Computed values

YAl$_3$C$_3$ [P6$_3$/mmc]
functional: r2SCAN+D3
volume: 12.4 Å³/atom

Cs$_2$Ti$_2$O$_5$ [R$\bar{3}$m]
functional: r²SCAN
magnetic moment: 0.00 μB/atom

CsAgBr$_3$ [Cmc2$_1$]
functional: r²SCAN
magnetic moment: 0.00 μB/atom

LiBiCl$_4$ [I4$_1$/a]
functional: r²SCAN
calculated band gap: 3.99 eV

MnFe$_2$O$_4$ [P2/m]
functional: r2SCAN+U
formation energy: -1.67 eV/atom
experimental value: MnFe2O4 (spinel, Fd-3m): formation enthalpy = -292.8 kcal/mol (298 K, galvanic cell EMF)

ZnTlP [P2$_1$3]
functional: r²SCAN
volume: 23.2 Å³/atom

CuAu-I ordered In$_{0.5}$Ga$_{0.5}$As
functional: r2SCAN+rVV10
density: 5.50 g/cm³
energy above competing phases: 23 meV/atom
cohesive energy: 3.33 eV/atom

PtSbP [P213]
functional: GGA-PBE
density: 9.91 g/cm³
energy above competing phases: 77 meV/atom
cohesive energy: 4.42 eV/atom

LiCuSe [P4/nmm]
functional: r2SCANh
formation energy: -0.83 eV/atom

Li4NiCr3O8 [C2/m]
functional: r²SCAN
remark: the magnetic order is undecided
magnetic moment: 0.25 μB/atom

MnFe$_2$As [Cmcm]
functional: r²SCAN
formation energy: -0.13 eV/atom

Ca3Mn2N2F4 [Immm]
functional: r²SCAN
calculated least direct gap: 1.33 eV

Li$_2$MnSn [F$\bar{4}$3m]
functional: r²SCAN
formation energy: -0.32 eV/atom

KVTeO6 [P3]
functional: r2SCAN+rVV10
density: 3.97 g/cm³
cohesive energy: 4.68 eV/atom

B$_4$AsP$_3$ [P3m1]
functional: r²SCAN
shear modulus: 164 GPa
Young's modulus: 367 GPa

Ti$_2$S$_3$ [R$\bar{3}$]
functional: r²SCAN
remark: the magnetic order is undecided
largest atomic moment: 0.48 μB
magnetisation: 0.08 T
size of the spin polarisation at Fermi level: 17 %
lead of parallel spins over the best other order: 3 meV per magnetic atom